When Ag15Co15Pt2InSbO38 [P3] is calculated with r2SCAN+U+rVV10, the bulk modulus is 132 GPa. We ran r2SCAN+rVV10 on ZnIn2SnN4 [I-42m] and found that its density is 6.76 g/cm³, its energy above competing phases is 20 meV/atom and its cohesive energy is 3.83 eV/atom. When NaLi2As [Fm-3m] is calculated with DFT-r2SCAN, the electronic permittivity by r2SCAN is 6.73. When SrLa3Al8 [R3m] is calculated with DFT-r2SCAN, the formation energy is -0.47 eV per atom. We ran DFT-r2SCAN on NdMnTi2O6 [P42/nmc] (remark: 4f moments left out; the magnetic order is undecided) and found that its magnetic moment is 0.10 μB per atom. When CaThB4C4 [P4/mnc] is calculated with DFT-r2SCAN, the density is 5.56 g/cm³, the energy above competing phases is 11 meV/atom, the cohesive energy is 6.77 eV/atom and the states at Fermi level is 0.16 per eV per atom. We ran DFT-r2SCAN on HfNiSn [P42/mmc] and found that its formation energy is -0.46 eV per atom. When Ca6RhCu5As6(11-22) surface [P-62m] is calculated with the study of adsorption in HSE06 (starting from r2SCAN's structures), the adsorption energy of C by HSE06 is 3.06 eV. When Zr5CN4(101) surface [C2/m] is calculated with DFT-r2SCAN, the work function is 2.31 eV. We ran r2SCAN+rVV10 on TaRhTe2(010) surface [Pmna] and found that its work function is 4.60 eV. When Tl2Ge3S4 [P-3m1] (orbitals: Ge S Tl) is calculated with r2SCAN+rVV10, the calculated excess of a free layer's least direct gap over its band gap is 0.19 eV, the depth of a free layer's highest filled level below the vacuum's is 3.62 eV, the step in the vacuum level across a free layer is 0.00 eV, the calculated excess of a free layer's band gap over the crystal's is 0.35 eV and the net moment of a free layer is 0 μB per nm². We ran DFT-r2SCAN on B2 TiFe and found that its density is 6.79 g/cm³, its energy above competing phases is -49 meV/atom, its cohesive energy is 4.90 eV/atom and its states at Fermi level is 0.19 per eV per atom. Measurements on it find a density of 6.5 g/cm³ (298 K, as-cast).